{"formula": "Ba2SbI", "sg": "P4/mmm", "case": "+0.8% biaxial strain in the (001) plane", "xc": "PET-OMAD-S (machine-learned potential)", "E_strain [meV per atom]": 1.080, "mean biaxial stress (tension positive) [GPa]": 0.507}
{"formula": "Hf2TiGeO8", "sg": "P2", "case": "+1.5% uniaxial strain along [001], other dimensions held", "xc": "PET-MAD-S 1.6 (machine-learned potential)", "E_strain [meV per atom]": 1.706, "stress along the uniaxial loading direction (positive for tension) [GPa]": 2.940}
{"formula": "TaWMo2Se8", "sg": "Cm", "case": "+1.5% uniaxial strain along [010]", "xc": "r²SCAN+rVV10", "E_strain [meV per atom]": 2.323, "stress along the uniaxial loading direction (positive for tension) [GPa]": 2.411}
{"formula": "ordered Si0.5Ge0.5", "sg": "Cm", "case": "+3% uniaxial strain along [100], other dimensions held", "xc": "GFN1-xTB (tight binding)", "E_strain [meV per atom]": 9.016, "stress along the uniaxial loading direction (positive for tension) [GPa]": 3.751}
{"formula": "pilsenite (Bi4Te3)", "sg": "R-3m", "case": "+1.5% biaxial strain in the (0001) plane", "xc": "SevenNet-0+D3(BJ) (machine-learned potential)", "E_strain [meV per atom]": 1.224, "mean biaxial stress (tension positive) [GPa]": 0.364}
{"formula": "PbBi2Se4", "case": "isolated sheet, +1% uniaxial strain in its plane, at right angles to a shortest lattice vector", "xc": "r²SCAN", "E_strain [meV per atom]": 0.541, "2D uniaxial stress σ (positive in tension) [N/m]": 0.849}
{"formula": "ordered ZnSe0.5Te0.5", "sg": "P3m1", "case": "-1% biaxial strain in the (11-20) plane", "xc": "PBEsol+U", "E_strain [meV per atom]": 1.772, "mean biaxial stress (tension positive) [GPa]": -1.041}
{"formula": "ordered Sn0.375Ge0.625", "sg": "P3m1", "case": "+1% uniaxial strain along [1-100]", "xc": "PBE", "E_strain [meV per atom]": 0.576, "stress along the uniaxial loading direction (positive for tension) [GPa]": 0.787}